{"compound": "silver vanadium sulfide (AgVS2)", "space_group": "P63/mmc", "method": "HSE", "calculated energy band gap [eV]": 0.00}
{"compound": "C10H6Cl2N2S2", "space_group": "P-1", "system": "at 3 GPa", "method": "DD-RSH-CAM", "calculated energy band gap [eV]": 4.17}
{"compound": "lead hafnium titanium oxide (Pb2HfTiO6)", "space_group": "P4/mmm", "method": "GW (G0W0 from HSE06)", "calculated energy band gap [eV]": 3.47}
{"compound": "cesium scandium selenide (CsScSe2)", "space_group": "C2/c", "method": "HSE", "calculated energy band gap [eV]": 2.99}
{"compound": "Ga3AlSbAs3", "space_group": "P3m1", "method": "BLYP", "calculated energy band gap [eV]": 0.00}
{"compound": "AsB4Mo10P", "space_group": "I422", "system": "+2% uniaxial strain along [100]", "method": "r²SCAN", "calculated energy band gap [eV]": 0.00}
{"compound": "Ir3Co intermetallic", "space_group": "I4/mmm", "method": "HSE12s", "calculated energy band gap [eV]": 0.00}
{"compound": "In3Sn intermetallic", "space_group": "P63/mmc", "method": "GGA-PBEsol", "calculated energy band gap [eV]": 0.00, "experiment": "In3Sn (I4/mmm): band gap 0 eV (a metal, no gap)"}
{"compound": "Pt6Ag2Zn intermetallic", "space_group": "Fmmm", "system": "+3.6% biaxial strain in the (001) plane, other dimensions held", "method": "HSE", "calculated energy band gap [eV]": 0.00}
{"compound": "manganese aluminum titanium oxide (MnAl2TiO6)", "space_group": "R3", "method": "LC-ωPBE", "remark": "not the ground state", "calculated energy band gap [eV]": 8.84}
{"compound": "C5H5ClIN", "space_group": "P21/m", "system": "-0.75% uniaxial strain along [001]", "method": "r2SCAN+D4", "calculated energy band gap [eV]": 2.35}
{"compound": "Mg2FeH6", "space_group": "Fm-3m", "method": "r²SCAN", "calculated energy band gap [eV]": 2.45}
{"compound": "ClGeH3", "space_group": "Cmc21", "system": "+1% biaxial strain in the (001) plane", "method": "Hartree-Fock", "calculated energy band gap [eV]": 13.38}
{"compound": "In2Zr2Se3S3", "space_group": "Pm", "system": "+3% biaxial strain in the (001) plane, other dimensions held", "method": "HSE", "calculated energy band gap [eV]": 0.00}
{"compound": "Co4Ru5 intermetallic", "space_group": "I4/mmm", "method": "vdW-DF-cx", "calculated energy band gap [eV]": 0.00}
{"compound": "BeHg3Se3Te", "space_group": "Amm2", "method": "HSE", "calculated energy band gap [eV]": 0.32}
{"compound": "KAt", "space_group": "Fm-3m", "method": "WC", "calculated energy band gap [eV]": 2.89}
{"compound": "AgCl6FrGaK", "space_group": "F-43m", "method": "HSE", "calculated energy band gap [eV]": 2.49}
{"compound": "W2FePt9 intermetallic", "space_group": "P4/mmm", "method": "BEEF-vdW", "calculated energy band gap [eV]": 0.00}
{"compound": "Si7C", "space_group": "Pm", "system": "at 2.5 GPa", "method": "HSE", "calculated energy band gap [eV]": 0.00}
{"compound": "mercury tin fluoride (HgSnF6)", "space_group": "R-3", "system": "on the lattice of HgVF6", "method": "QSGW", "calculated energy band gap [eV]": 7.50}
{"compound": "molybdenum nitride (Mo2N)", "space_group": "I41/amd", "system": "+0.8% uniaxial strain along [110]", "method": "PBEsol+DMFT", "calculated energy band gap [eV]": 0.00, "experiment": "unstrained Mo2N (phase not stated): band gap 0 eV (a metal, no gap)"}
{"compound": "NaNCO", "space_group": "R3m", "system": "-1.2% biaxial strain in the (0001) plane", "method": "HSE", "calculated energy band gap [eV]": 5.90}
{"compound": "GeSeTi", "space_group": "P4/nmm", "system": "on the lattice of HfGeSe", "method": "HSE", "calculated energy band gap [eV]": 0.00}
{"compound": "MnMoIr6 intermetallic", "space_group": "P-6m2", "system": "spins up-up-down", "method": "rMS-RPBEl", "calculated energy band gap [eV]": 0.00}
{"compound": "Ni3AlAg2Cu9 intermetallic", "space_group": "Cm", "method": "HISS", "calculated energy band gap [eV]": 0.00}
{"compound": "indium titanium fluoride (In2TiF6)", "space_group": "C2/m", "method": "HSE", "calculated energy band gap [eV]": 1.99}
{"compound": "ordered Zr0.5Ti0.5Se2", "space_group": "P2/m", "system": "-1% uniaxial strain along [010]", "method": "LDA", "calculated energy band gap [eV]": 0.00}
{"compound": "C6Br4O6Ru2", "space_group": "C2/m", "system": "+2.4% shear strain between [100] and [010]", "method": "r2SCAN0+SOC", "calculated energy band gap [eV]": 4.46}
{"compound": "C4CoMgN4Se4", "space_group": "I-4", "method": "GW (G0W0 from r2SCAN)", "calculated energy band gap [eV]": 3.71}
{"compound": "GeHfO3", "space_group": "Pm-3m", "system": "at 3 GPa", "method": "GGA-PBEsol", "calculated energy band gap [eV]": 1.49}
{"compound": "CaPt2AlSn intermetallic", "space_group": "P4/nmm", "system": "+1% uniaxial strain along [110]", "method": "WC", "calculated energy band gap [eV]": 0.00}